DFT results

r2SCAN predicts that an In atom (with a share of the trapped electrons; neighbours O at 2.09, 2.10, 2.21 and 2.29 Å; nearest metal In at 2.97 Å; 1.62 Å from the defect) at an O vacancy (charge 0; the missing O was bonded to 4 In; nearest metals In at 1.6 Å, In at 1.9 Å, In at 2.0 Å, In at 2.7 Å and In at 3.6 Å) in amorphous In-Ga-Zn-O (In:Ga:Zn = 4:1:1) (remark: not checked against measurements; a learned potential made the glass; with the core hole its sign may differ) has an In 1s XPS binding energy shift (initial-state approximation) referenced to the mean of all In sites in the defect-free film of 0.36 eV and an initial-state contribution to the In 1s binding energy shift, referenced to the same atom with no defect present of 0.52 eV.
r2SCAN gives an In atom (bonded to 5 O; to 6 O without the defect; 2.41 Å from the defect) at an O vacancy (charge +2; the missing O was bonded to 4 In; nearest metals In at 2.2 Å, In at 2.2 Å, In at 2.4 Å, In at 2.4 Å and In at 3.0 Å) in amorphous In-Zn mixed oxide with a molar In-to-Zn ratio of 5:1 (remark: not checked against measurements; a learned potential made the glass; without the cell's charged background, about 0.2 eV higher per unit of positive charge; with the core hole its sign may differ) an In 1s XPS binding energy shift (initial-state approximation) referenced to the mean of all In sites in the defect-free film of -0.14 eV and an initial-state contribution to the In 1s binding energy shift, referenced to the same atom with no defect present of -0.26 eV.
r2SCAN gives an In atom (bonded to 5 O; 3.33 Å from the defect) at an O vacancy (charge +2; the missing O was bonded to 3 In; nearest metals In at 2.0 Å, In at 2.3 Å, Zn at 3.3 Å, In at 3.3 Å and In at 3.6 Å) in amorphous In-Zn mixed oxide with a molar In-to-Zn ratio of 2:1 (remark: not checked against measurements; a learned potential made the glass; the structure isn't a minimum in HSE06; includes a lasting rearrangement of the glass; without the cell's charged background, about 0.2 eV higher per unit of positive charge; with the core hole its sign may differ) an In 1s XPS binding energy shift (initial-state approximation) referenced to the mean of all In sites in the defect-free film of -0.12 eV and an initial-state contribution to the In 1s binding energy shift, referenced to the same atom with no defect present of 0.02 eV.
r2SCAN predicts that an In atom (bonded to 6 O; 2.77 Å from the defect) at interstitial H (charge +1; as a hydroxyl; nearest metals In at 2.6 Å, In at 2.6 Å, In at 2.6 Å, In at 2.8 Å and In at 3.2 Å) in amorphous In-Ga mixed oxide with a molar In-to-Ga ratio of 3:1 (remark: not checked against measurements; a learned potential made the glass; includes a lasting rearrangement of the glass; without the cell's charged background, about 0.2 eV higher per unit of positive charge; with the core hole its sign may differ) has an In 1s XPS binding energy shift (initial-state approximation) referenced to the mean of all In sites in the defect-free film of 0.18 eV and an initial-state contribution to the In 1s binding energy shift, referenced to the same atom with no defect present of 0.32 eV.
r2SCAN predicts that an In atom (bonded to 5 O; to 6 O without the defect; 2.79 Å from the defect) at an O vacancy holding one H (charge -1; as H on metal; the missing O was bonded to 3 In and 2 Zn; nearest metals In at 1.8 Å, Zn at 2.1 Å, In at 2.3 Å, In at 2.8 Å and Zn at 2.9 Å) in amorphous In-Zn oxide (In:Zn = 1:2) (remark: not checked against measurements; a learned potential made the glass; it may ionize in a larger cell; metals trap two of the electrons, and in HSE06 such forms are almost never as stable as charge +1; without the cell's charged background, about 0.2 eV higher per unit of positive charge; with the core hole its sign may differ) has an In 1s XPS binding energy shift (initial-state approximation) referenced to the mean of all In sites in the defect-free film of 0.31 eV and an initial-state contribution to the In 1s binding energy shift, referenced to the same atom with no defect present of 0.15 eV.
r2SCAN predicts that an In atom (neighbours O at 2.09, 2.14, 2.17, 2.20 and 2.36 Å; H at 1.95 Å; nearest metal Ga at 3.06 Å; 1.95 Å from the defect) at an O vacancy holding one H (charge +1; as H on metal; the missing O was bonded to 4 In; nearest metals In at 2.2 Å, In at 2.2 Å, In at 2.5 Å, In at 2.6 Å and Ga at 3.6 Å) in amorphous In-Ga mixed oxide with a molar In-to-Ga ratio of 2:1 (remark: not checked against measurements; a learned potential made the glass; without the cell's charged background, about 0.2 eV higher per unit of positive charge; with the core hole its sign may differ) has an In 1s XPS binding energy shift (initial-state approximation) referenced to the mean of all In sites in the defect-free film of 0.36 eV and an initial-state contribution to the In 1s binding energy shift, referenced to the same atom with no defect present of 0.30 eV.
r2SCAN predicts that an In atom (bonded to 6 O; 2.71 Å from the defect) at interstitial H (charge +1; as a hydroxyl; nearest metals Ga at 2.5 Å, In at 2.7 Å, Zn at 2.8 Å, Ga at 3.1 Å and In at 3.1 Å) in amorphous In-Ga-Zn-O (In:Ga:Zn = 3:2:1) (remark: not checked against measurements; a learned potential made the glass; includes a lasting rearrangement of the glass; without the cell's charged background, about 0.2 eV higher per unit of positive charge; with the core hole its sign may differ) has an In 1s XPS binding energy shift (initial-state approximation) referenced to the mean of all In sites in the defect-free film of -0.17 eV and an initial-state contribution to the In 1s binding energy shift, referenced to the same atom with no defect present of -0.01 eV.